HSE06 on r2SCAN geometries run on InGaZnO4 (amorphous), In atom (bonded to 5 O; to 6 O without the defect; 2.73 Å from the defect) at interstitial H (charge +1; as a hydroxyl; nearest metals Ga at 2.5 Å, In at 2.6 Å, In at 2.7 Å, In at 2.9 Å and Ga at 2.9 Å) (remark: such values missed their lab check, which had only other elements; a learned potential made the glass; includes a lasting rearrangement of the glass) finished: quadrupole coupling C_Q of ¹¹⁵In = 118 MHz
LAK on r2SCAN geometries run on amorphous indium gallium zinc oxide with an atomic ratio of In:Ga:Zn = 2:1:1, In atom (bonded to 6 O; 3.69 Å from the defect) at an O vacancy holding one H (charge -1; as H on metal; the missing O was bonded to 1 In, 1 Ga and 2 Zn; nearest metals In at 1.8 Å, Zn at 2.0 Å, Zn at 2.3 Å, Ga at 2.7 Å and Ga at 3.5 Å) (remark: such values missed their lab check, which had only other elements; a learned potential made the glass; it may ionize in a larger cell; metals trap two of the electrons, and in HSE06 such forms are almost never as stable as charge +1) finished: quadrupole coupling C_Q of ¹¹⁵In = -330 MHz
r2SCAN with semicore states run on amorphous indium gallium oxide with an atomic In:Ga ratio of 3:1, In atom (bonded to 5 O at 2.07 to 2.29 Å), defect-free, quenched sample 4 (remark: such values missed their lab check, which had only other elements; a learned potential made the glass) finished: quadrupole coupling C_Q of ¹¹⁵In = 143 MHz
LAK on r2SCAN geometries run on amorphous indium gallium zinc oxide with an atomic ratio of In:Ga:Zn = 4:2:3, In atom (bonded to 5 O; 3.59 Å from the defect) at an O vacancy holding one H (charge +1; as H on metal; the missing O was bonded to 2 In and 1 Zn; nearest metals In at 2.0 Å, Zn at 2.1 Å, In at 2.1 Å, Ga at 3.5 Å and In at 3.5 Å) (remark: such values missed their lab check, which had only other elements; a learned potential made the glass) finished: quadrupole coupling C_Q of ¹¹⁵In = -159 MHz
HSE06 on r2SCAN geometries run on In2O3 (amorphous), In atom (bonded to 6 O; 2.64 Å from the defect) at interstitial H (charge -1; as H on metal; nearest metals In at 1.9 Å, In at 1.9 Å, In at 2.6 Å, In at 2.6 Å and In at 3.8 Å) (remark: such values missed their lab check, which had only other elements; a learned potential made the glass; usually not the lowest form at this charge) finished: quadrupole coupling C_Q of ¹¹⁵In = 235 MHz